hexagonal Mg₂Cu₃Be (space group P6₃/mmc) by PBEsol -> density 5.22 g/cm³, energy above competing phases 9 meV/atom, states at Fermi level 0.38 per eV per atom
rhombohedral MgCdTe₂ (space group R3̄m) by r2SCAN+rVV10 -> volume 27 Å³/atom